Simulation summary

r2SCAN+rVV10 run on glassy Si3N4, reaction Si-N + H2 → Si-H + H-N of one molecule with one Si-N bond, at one 1.66 Å bond picked for a low transition state and for a low product, with the attacked Si bonded to 4 N, and the leaving N to 2 Si at an angle of 113° to the bond, at the transition state (remark: a learned potential made the glass; the attacked bond doesn't fully break) finished: imaginary-mode wavenumber with the rest of the host held rigid = 293 cm^-1, Si–N distance (attacked atom to leaving atom) = 1.70 Å, r(Si_attacked–H_mol) for the molecule's attacking atom = 2.19 Å, d(H_attacking–H_transferred) = 0.87 Å, distance between the leaving-group nitrogen and the transferring hydrogen = 1.41 Å
ωB97M-V without VV10//ωB97X-D3(BJ) run on gaseous Zn(MeCp)2, name: bis(methylcyclopentadienyl)zinc finished: dipole moment = 1.59 D
r2SCAN run on amorphous indium gallium zinc oxide with an atomic ratio of In:Ga:Zn = 10:1:1, O atom (bonded to 3 In and 1 Ga; 3.37 Å from the defect) at an O vacancy holding one H (charge -1; as H on metal; the missing O was bonded to 3 In and 1 Zn; nearest metals In at 1.7 Å, In at 2.0 Å, In at 2.3 Å, In at 3.5 Å and In at 3.9 Å) (remark: such values missed their lab check; a learned potential made the glass; it may ionize in a larger cell; metals trap two of the electrons, and in HSE06 such forms are almost never as stable as charge +1) finished: ¹⁷O quadrupole coupling C_Q (eQV_zz/h) = 3.79 MHz, η_Q = 0.26
optB88-vdW//rev-vdW-DF2 run on CuAl in C2/m, (111) surface, outer planes as cut: Al2/Cu/AlCu/Cu at depths of 0.0/0.8/1.1/1.4 Å, axes: 12.1 × 4.1 × 6.9 Å (remark: not checked against measurements) finished: surface formation energy (at mid-range chemical potentials) = 1.59 J/m²
a collision-limit estimate on ωB97M-V//PBE0-D3(BJ) with Lindemann falloff run on gas-phase reaction CH3CN → CH2CN + H (remark: not checked against measurements) finished: log10 of an upper bound on the rate constant in s⁻¹ at 300 °C, in 100 Pa of N2 = -21.2
r2SCAN run on amorphous In-Zn mixed oxide with a molar In-to-Zn ratio of 1:2, In atom (neighbours O at 2.08, 2.09, 2.22 and 2.27 Å; nearest metal Zn at 2.97 Å; 1.92 Å from the defect) with the most spin in its sphere at an O vacancy holding one H (charge 0; as H on metal; the missing O was bonded to 1 In and 3 Zn; nearest metals In at 1.9 Å, Zn at 1.9 Å, In at 2.4 Å, In at 2.6 Å and Zn at 3.2 Å) (remark: a learned potential made the glass; it may ionize in a larger cell; this form is never the stable one in HSE06) finished: N_s↑ − N_s↓ in the atom's PAW sphere = 0.058 electrons, on-site p spin magnetisation within the PAW radius = 0.042 electrons, d-projected spin population within the atomic PAW sphere = 0.007 electrons
RPBE//rev-vdW-DF2 run on AlCl3 adspecies on the Al termination of Al3Ta(110) (remark: the same calculation in rev-vdW-DF2 missed its lab check) finished: E_ad (negative = bound) = -1.45 eV, formation energy E_f with respect to solid aluminum and gaseous HCl and H2 = -4.34 eV
r2SCAN-D4/SMD//B3LYP-D4 run on wet-etch step in which HCl in water breaks the Ge-O bond of the SiGe cluster model GeH2(SiH3)-OH, 3 further explicit waters, etchant at 1 mol/L, its parts already together, associative path (remark: this method missed its lab check; no saddle was found, so a constrained structure stands in for it; in ωB97M-V/SMD it lies below a neighboring minimum, so is no barrier from that side) finished: ΔG of TS2 vs. separated reactants (Ge–O cleavage, 25 °C) = 2.6 kJ mol⁻¹
r2SCAN run on amorphous Ga2O3, O atom (bonded to 3 Ga; 2.24 Å from the defect) at an O vacancy holding two H (charge 0; as two H on metals; the missing O was bonded to 3 Ga; nearest metals Ga at 1.7 Å, Ga at 1.9 Å, Ga at 2.1 Å, Ga at 2.9 Å and Ga at 3.2 Å) (remark: such values missed their lab check; a learned potential made the glass) finished: ¹⁷O quadrupole coupling C_Q (eQV_zz/h) = 6.59 MHz, η_Q = 0.32
rev-vdW-DF2 run on CH2C* dissociation to CH2* + C* on MnP-type RhSi(011) (Si termination, b < a < c setting) (remark: this method missed its lab check) finished: intrinsic activation energy of the surface step, from the adsorbed reactant = 2.07 eV
transition-state theory on r2SCAN+rVV10 run on OH-terminated amorphous Al2O3 (7.2 OH nm⁻²), reaction O-H* + HfCl4 → O-HfCl3* + HCl, 1.11 nm² cell, gas at 10 Pa (remark: this method missed its lab check on sticking probabilities; includes a surface proton's move; one patch of a glass that a learned potential made; other bonds change too; the saddle may be that of another motion; the slab has a lower form) finished: activation energy for reaction out of the adsorbed state from the Arrhenius equation at 250 °C = 0.85 eV, log10 of the forward prefactor in s⁻¹ at 250 °C, with the adsorbed state as the initial state = 14.3, log10 of the rate constant from the adsorbed state in s⁻¹ at 250 °C = 6.2
HSE06 on r2SCAN+rVV10 geometries run on free-standing ZrO2 slab (parent phase: polar orthorhombic Pca21, orientation: (001), cation layers: 6), polar axis c, with 2 H2O taken up on each face and 1 × (H⁺ taken off on the positive face and H⁺ added on the negative face) per 27 Å² cell (remark: not checked against measurements; sensitive to the arrangement of H) finished: vacuum-level shift on going from the negatively to the positively polarised face = 0.64 eV
r2SCAN run on amorphous indium gallium zinc oxide with an atomic ratio of In:Ga:Zn = 1:4:1, Ga atom (neighbours O at 1.85, 1.91, 1.92 and 2.03 Å; H at 1.87 Å; nearest metal Ga at 2.86 Å; 1.87 Å from the defect) at an O vacancy holding two H (charge +1; as H2; the missing O was bonded to 1 In and 2 Ga; nearest metals Ga at 2.1 Å, In at 2.5 Å, Ga at 2.6 Å, Ga at 2.9 Å and Ga at 3.4 Å) (remark: a learned potential made the glass; this form is never the stable one in HSE06) finished: N_s↑ − N_s↓ in the atom's PAW sphere = 0.032 electrons, on-site p spin magnetisation within the PAW radius = 0.055 electrons, d-projected spin population within the atomic PAW sphere = 0.017 electrons
LAK on r2SCAN geometries run on InGaZnO4 quenched into the amorphous state at 270 K ps⁻¹, O atom (bonded to 1 In and 2 Ga; 3.24 Å from the defect) at interstitial H (charge +1; as a hydroxyl; nearest metals Zn at 2.4 Å, In at 2.6 Å, Ga at 2.6 Å, In at 2.8 Å and In at 2.9 Å) (remark: such values missed their lab check; a learned potential made the glass) finished: ¹⁷O quadrupole coupling C_Q (eQV_zz/h) = 3.50 MHz
RPBE ΔSCF on r2SCAN+rVV10 geometries run on clean ZrN(100) surface (remark: its lab check passed, but had no case like this) finished: bulk N 1s binding energy (interior line, referenced to the Fermi level, calibrated to one measured line) = 397.29 eV
transition-state theory on rev-vdW-DF2//r2SCAN+rVV10 run on bare (110) face of tungsten, reaction AlMe2(OiPr) → AlC4H10O* + CH3* (AlMe2(OiPr) = isopropoxodimethylaluminium) at a full inhibitor layer of (dimethylamino)trimethylsilane (bound by SiMe3(NMe2) → SiC5H14N* + ½ H2; 2.0 per nm²), less one molecule per cell,, 1.48 nm² cell, gas at 10 Pa (remark: not checked against measurements; from a constrained structure, not a true saddle; with estimated vibrations) finished: activation energy for reaction out of the adsorbed state from the Arrhenius equation at 250 °C = 0.14 eV, log10 of the rate constant from the adsorbed state in s⁻¹ at 250 °C = 11.7, log10(k_−1/s⁻¹) for the reverse step at 250 °C = 11.0, log10 of the forward rate per site in s⁻¹ at 250 °C, ignoring the reverse reaction = 4.3
ωB97M-V//ωB97X-D3(BJ) run on CoBr2⁺ formation from gas-phase CoClBr2 (e⁻ + CoClBr2 → CoBr2⁺ + Cl + 2e⁻) (remark: not checked against measurements; a ground state's spin is unsure) finished: minimum energy thermochemically required for the reaction at 0 K = 12.10 eV
r2SCAN+rVV10 run on bare m-HfO2(-111) with adsorbed ClF3, coverage 0.76 per nm², intact (remark: at best metastable, as a reacted form is lower in r2SCAN+rVV10) finished: net charge of the adsorbed species by Bader partitioning = -0.41 e, vacuum-level change caused by the adsorbate = 0.53 eV
LAK ΔSCF on r2SCAN geometries run on amorphous indium gallium zinc oxide with an atomic ratio of In:Ga:Zn = 5:1:3, Zn atom (neighbours O at 1.89, 1.94, 1.99 and 2.02 Å; nearest metal Ga at 3.05 Å; 3.98 Å from the defect) at an O vacancy (charge +2; the missing O was bonded to 3 In and 1 Zn; nearest metals Zn at 2.1 Å, In at 2.5 Å, In at 2.8 Å, In at 2.9 Å and Zn at 3.2 Å) (remark: not checked against measurements; a learned potential made the glass; includes a lasting rearrangement of the glass; without the cell's charged background, about 0.2 eV higher per unit of positive charge) finished: ΔBE(Zn 2p) relative to the Zn mean in the defect-free film = -0.15 eV
optB86b-vdW on r2SCAN geometries run on hexagonal Al1 C1 Ta2 in P6_3/mmc, tungsten diffusing by the vacancy mechanism, on Al's site, paired with a vacancy of Al (remark: the same calculation in r2SCAN missed its lab check; diffusion in real samples may be far faster) finished: Q with thermal equilibrium vacancies (relative to bulk Al) = 4.29 eV
rev-vdW-DF2//r2SCAN+rVV10 run on clean TiN(100) surface, bis(cyclopentadienyl)ruthenium adsorbed on a full inhibitor layer of butanethiol (bound by BuSH → C4H9S* + ½ H2; 5.6 per nm²), 1.78 nm² cell (remark: not checked against measurements; the reference layer relaxed to a lower form) finished: energy change on adsorption of the intact molecule (negative if bound) = -0.39 eV
r2SCAN+rVV10 run on pseudomorphic W/Pd(100) (remark: this method missed its lab check on wetting; the slab's magnetism may be an artefact) finished: per-atom energy of deposited monolayer 1 relative to the unstrained bulk metal (negative if the film wets the substrate) = 1.19 eV, ΔE per atom for adding monolayer 2 from unstrained bulk metal = 0.04 eV, ΔE per atom for adding monolayer 3 from unstrained bulk metal = 0.52 eV, change in surface free energy from the first ML at 0 K, with the metal chemical potential set to the bulk metal = 2.52 J/m², cohesive energy per atom of the first monolayer on the substrate, including film–substrate bonding, vs. free atoms (positive = bound) = 7.16 eV, energy per film atom to move the first monolayer from on top of the substrate to just below its top layer = -1.44 eV
HSE06 run on an N vacancy near the interface of Si2N2O on Si(001), 0.7 Å into the amorphous Si2N2O from interface 2, at a site bonded to 3 Si (remark: one site in one model; a metastable level; the defect moves or rebonds away from this site; this method missed its lab check) finished: vertical trap level E_T − E_V(Si) for charge -1 → 0 = 0.69 eV, relaxation energy after the vertical transition from charge -1 to 0 = 0.32 eV, mass-weighted displacement ΔQ between charge states 0 and -1 = 2.4 amu^½ Å
r2SCAN-D4//ωB97X-D3(BJ) run on gas-phase ion-pair formation e⁻ + BMe(NH2)2 → BMe(NH2)⁺ + NH2⁻ + e⁻ (remark: not checked against measurements) finished: minimum energy thermochemically required for the reaction at 0 K = 10.80 eV
r2SCAN run on amorphous indium gallium zinc oxide with an atomic ratio of In:Ga:Zn = 1:1:4, O atom (bonded to 2 In, 1 Ga and 1 Zn; 3.98 Å from the defect) at an O vacancy (charge 0; the missing O was bonded to 1 In and 3 Zn; nearest metals Zn at 1.5 Å, Zn at 1.7 Å, In at 1.9 Å, Zn at 2.5 Å and Zn at 3.6 Å) (remark: such values missed their lab check; a learned potential made the glass) finished: ¹⁷O quadrupole coupling C_Q (eQV_zz/h) = -3.06 MHz, η_Q = 0.39
rev-vdW-DF2//r2SCAN+rVV10 run on H-saturated Si(110) (one H bonded to each top Si atom) after 3.2 HCl per nm² have been adsorbed, removal of one surface atom as SiHCl2(g), 1.25 nm² cell (remark: not checked against measurements; a rebuilt layer, which a real surface needn't reach; an upper bound) finished: minimum removal energy over the sites sampled, any ligands coming from the surface = 2.83 eV
ωB97M-V without VV10//ωB97X-D3(BJ) run on gaseous Co(NMe2)2, name: bis(dimethylamido)cobalt finished: dipole moment = 0.00 D
r2SCAN+rVV10 run on polar orthorhombic (Pca21) ZrO2 with Al on 3.12% of the cation sites, Ga on 3.12% of the cation sites and compensating vacancies on 1.56% of the O sites, stress-free, one quasi-random Zr30AlGaO63 cell, uniform polarization reversal through the tetragonal structure (remark: not checked against measurements; the reversed state isn't stable) finished: barrier to the t-phase = 9.9 meV per formula unit
HSE06 (partly with r2SCAN force constants) + T-matrix and Boltzmann transport run on aluminium nitride (AlN), iron substituting for aluminum (Fe_Al), neutral, 5 unpaired electrons, averaged over directions (remark: the same calculation in r2SCAN missed its lab check; leaves out scattering by the defect's spin or reorientation) finished: defect concentration for a 10% reduction in lattice thermal conductivity at 300 K = 9.5e+18 per cm³, defect concentration for a 50% reduction in lattice thermal conductivity at 300 K = 1.7e+20 per cm³
PBE0-D3(BJ) run on gaseous GaH2 finished: coordination bond length Ga-H, central atom to ligand = 1.580 Å, IAO atomic charge at the Ga center = 0.29 e, QTAIM atomic charge q(Ga) at the central atom = 0.75 e
LDA run on B-doped wurtzite AlN (8.33% of cations replaced), dopants in full columns along [0001], stress-free, Al44B4N48 cell, lowest unconstrained path found for polarization reversal in 48 formula units (remark: not checked against measurements) finished: transition-state energy for polarization switching, relative to the initial polar state = 87.2 meV per formula unit
r2SCAN+rVV10 run on Cu native-oxide surrogate, Cu2O(100) with 5.6 bridging OH per square nanometer, reaction O-H* + butanal → O-(butanal·H)*, 1.43 nm² cell (remark: this method missed its lab check on barriers) finished: transition-state energy relative to the adsorbed state = 1.45 eV, apparent activation energy relative to the separated reactants = 0.71 eV